{"compound": "rhombohedral Y-Fe-Zn compound YFe₂Zn", "space_group": "R3m", "method": "DFT (r2SCAN)", "remark": "doubtful", "V/N [Å^3/atom]": 17.8}
{"compound": "tetragonal niobium sulfide Nb₂S", "space_group": "P4/nmm", "system": "uniaxial strain ∥ [110]: +1%", "method": "HSE06+D3(BJ)", "calculated energy band gap [eV]": 0.00}
{"compound": "PtN2O2", "space_group": "R-3m", "method": "SevenNet-l3i5+D3(BJ) (machine-learned potential)", "formation energy per atom [eV/atom]": -0.20}
{"compound": "monoclinic potassium rubidium silver antimonide K₃RbAg₂Sb₂", "space_group": "Pm", "method": "DFT (r2SCAN)", "average bond length from Rb to its 15 closest atoms [Å]": 3.941, "average bond length from K to its 15 closest atoms [Å]": 3.945}
{"compound": "triclinic AlAg₂AsS₄", "space_group": "P1", "method": "PET-MAD-S 1.6 (machine-learned potential)", "V/N [Å^3/atom]": 22.0}
{"compound": "CaNiSe2", "space_group": "Cmcm", "method": "DFT-PBEsol", "calculated energy band gap [eV]": 0.00}
{"compound": "Tl2Pb2S3", "space_group": "C2/m", "system": "+2% biaxial strain in the (001) plane", "method": "r2SCAN+rVV10", "first-shell Tl bond distance (max.) [Å]": 3.273, "lattice strain perpendicular to the (001) planes [%]": -1.678}
{"compound": "triclinic cadmium magnesium zinc telluride Cd₂Mg₃ZnTe₆", "space_group": "P1", "method": "SevenNet-0 (machine-learned potential)", "incompressibility [GPa]": 36}